Simulation summary

Calculations on an O atom (bonded to 2 In and 2 Zn; 3.98 Å from the defect) at an O vacancy (charge +2; the missing O was bonded to 2 In, 1 Ga and 1 Zn; nearest metals Zn at 2.0 Å, In at 2.2 Å, Ga at 2.3 Å, In at 2.6 Å and Zn at 3.1 Å) in amorphous oxide with a metal composition of In:Ga:Zn = 4:2:3 with LAK on r2SCAN geometries (remark: such values missed their lab check; a learned potential made the glass) yield a quadrupole coupling C_Q of ¹⁷O of -2.45 MHz.

Calculations on the uncharged aqueous species [Co(HO2)(H2O2)(O2)(H2O)3] (octahedral, quintet, ligand bound by 2 O and 1 OH, protonated at O ×2 and coordinated O; ligand, in any protonation state: peroxide) with ωB97M-V/SMD//B3LYP-D4 with 12 explicit outer waters (remark: a ligand is largely a radical, so the oxidation state is only formal) yield a total intrinsic atomic orbital charge on the outer waters of 0.12 e.

With ωB97X-D3(BJ), we obtain for the transition state of the gas-phase silylation Ir(EtCp)(cod) + SiH4 → Ir(SiH3)(cod) + EtCpH (singlet path, step 1 of 2; EtCpH: 1-ethylcyclopentadiene, cod: 1,5-cyclooctadiene) a H-C distance (bond that the reaction forms) of 2.56 Å and a H-C Mayer bond order (bond that the reaction forms) of 0.00.

With HSE06 on r2SCAN geometries, we obtain for an O atom (bonded to 2 In and 1 Zn at 1.86 to 2.09 Å) in amorphous InGaZnO4 (cooled at 3 K/ps) (defect-free, quenched sample 1) (remark: such values missed their lab check; a learned potential made the glass) a quadrupole coupling C_Q of ¹⁷O of 5.35 MHz.

With harmonic transition-state theory on rev-vdW-DF2, we obtain for ligand dissociation (Al(CH3CH(CH2)CH3)3Cl* → Al(CH3CH(CH2)CH3)2Cl* + CH3CH(CH2)CH3*) on the Al/Sc termination of Al3Sc(111) (remark: this method missed its lab check on barriers) a log10 of the forward rate constant in s⁻¹ (200 °C) of 4.8, a log10 of the forward rate constant in s⁻¹ (300 °C) of 6.2, a log10 of the forward rate constant in s⁻¹ (400 °C) of 7.2 and a log10 of the backward rate constant in s⁻¹ (300 °C, per site at unit coverages) of -0.6.

With scalar-relativistic CCSD(T), we obtain for a free pair of neutral rhodium and platinum atoms (lowest-lying state found, unrestricted orbitals) (remark: unlike r2SCAN's) a net number of unpaired spins (1.3 Å apart) of 1.

Calculations on the bimolecular gas-phase exchange SiHCl3 + SiH(CH3)3 → SiH2Cl2 + SiCl(CH3)3 with r2SCAN-D4//ωB97X-D3(BJ) (remark: not checked against measurements) yield a reaction enthalpy at 298 K of -19.9 kJ/mol.

With rev-vdW-DF2//r2SCAN+rVV10, we obtain for pyridine adsorbed on amorphous HfO2 with 6.7 F per nm² (associative (non-dissociative) adsorption at 0.84 nm⁻²) (remark: not checked against measurements; one small patch, and a learned potential made the glass; the surface is metastable, as it has a lower form) an adsorption energy (negative if bound) of -1.48 eV.

Calculations on H_i in a-In-Ga-Zn-O (In:Ga:Zn = 1:2:1) (Fermi energy at E_C, chemical potential set by ½H2) with HISS (remark: a learned potential made the glass; not checked against measurements) yield a standard deviation over sites of the formation energy (charge +1) of 0.31 eV and a standard deviation over sites of the formation energy (charge -1, counting only the hydride at -1) of 0.42 eV.

With r2SCAN+rVV10, we obtain for a Si dangling bond (backed by three Si, a model of the Pb1 centre) near the interface of SiO2/Si(001) interface (0.6 Å into the Si from interface 2, total charge 0, reaction: Si-H + HCl → Si-Cl + H2) (remark: one path at one site in one model; not checked against measurements) an energy of the initial state relative to the neutral passivated site alone and HCl in the gas of 0.40 eV, an energy of the transition state relative to the neutral passivated site alone and HCl in the gas of 1.42 eV, an energy of the final state relative to the neutral passivated site alone and HCl in the gas of -0.24 eV and a reaction energy from separated reactants to separated products of -0.51 eV.

With r2SCAN+rVV10, we obtain for a free-standing (110) film of 8 cation layers cut from polar orthorhombic (Pca21) Hf0.5Zr0.5O2 (polar axis c, Hf and Zr in alternate planes, with 1 NH3 taken up on each face per 37 Å² cell) (remark: not checked against measurements; sensitive to the arrangement of H; the k-mesh can miss a band edge) an ionisation energy (mean of both faces) of 5.99 eV, an electron affinity (mean of both faces) of 1.61 eV and a theoretical band gap (counting any surface states) of 4.4 eV.

With r2SCAN+rVV10, we obtain for an inhibitor layer of HCOOH (bound by HCOOH → CHO2* + ½ H2) on bare Cu(111) (1.48 nm² cell, 0.7 molecules per nm²) a fraction of the surface covered by the molecules' van der Waals spheres of 0.10, a diameter of the widest opening of 10.7 Å and a mean height of the molecules' top atoms above the surface of 3.7 Å.

Calculations on F on Ge's site in zinc-blende GeSi (F-43m) with DD-RSH-CAM yield a transition level above valence band (+1/0) of 0.14 eV, a transition level below conduction band (+1/0) of 0.87 eV, a transition level above valence band (0/-1) of 0.41 eV and a transition level below conduction band (0/-1) of 0.60 eV.

Calculations on C on S's site in free-standing monolayer 1T-HfS2 with HSE06 yield a most stable charge with Fermi level in mid gap of 0.00 e, a highest stable charge of 2 e and a lowest stable charge of -2 e.

With r2SCAN+rVV10, we obtain for a surface Ru atom (bonded to 9 Ru, and to B and Cl of the adsorbate; 0.1 Å above the adsorbate-free surface's top heavy atom; one of 3 alike) beside the adsorbed product of the step BCl3 → BCl2* + Cl* on adsorbate-free Ru(0001) (areal coverage of 0.99 per square nanometer) (remark: the product may have lower forms) a shortest bond length Ru-Ru of 2.59 Å, a longest bond length Ru-Ru of 2.84 Å, a bond length Ru-B (to the adsorbate) of 2.19 Å and a bond length Ru-Cl (to the adsorbate) of 2.49 Å.

With HSE06, we obtain for interstitial H in amorphous Ga2O3 (180-atom sample no. 8, Fermi level at the conduction band minimum, against ½H2) (remark: a learned potential made the glass; the activation energy is too high, to judge by measurements) a lowest formation energy plus long-range migration barrier (charge +1) of 1.28 eV.